Computed values

Crystal; Case; Functional; Remark; Result
α-cristobalite SiO2(101) surface with 4.9 single silanol groups per nm²; band of the bend of OH bonded to Hf and Si (one mode per cell) at the reacting site before the step O-HfBr3* + H2O → O-HfBr2(OH)* + HBr (earlier: HfBr4 binds at O-H and loses Br as HBr), 1.6 nm² surface cell; r²SCAN+rVV10; not checked against measurements; IR band intensity per simulation cell (electric field along the surface normal) 130 km/mol
(0001) surface of β-Si3N4 bearing 6.0 NH2 and 6.0 NH per square nanometer; "band of the C-C stretch of CH bonded to two C (mixed with the bend of CH bonded to two C; the highest in wavenumber of 3 such; 2 modes per cell) at the reacting site after the step N-H* + SiPh(OMe)3 → N-SiPh(OMe)2* + MeOH, 1.5 nm² surface cell"; DFT (PBEsol); "not checked against measurements; the product may have lower forms; rough, from few k-points"; in-plane IR intensity per cell (x + y) 1.5 km/mol
(NH2 + H)/Si(100)-(2×1) with one pair on every dimer and all pairs oriented alike along the row; band of the symmetric N-H stretch of NH2 bonded to Si (4 modes per cell) at the reacting site before the step N-H* + MoO2Cl2 → N-MoO2Cl* + HCl, 1.2 nm² surface cell; rev-vdW-DF2; not checked against measurements; IR band intensity per simulation cell (electric field along the surface normal) 12 km/mol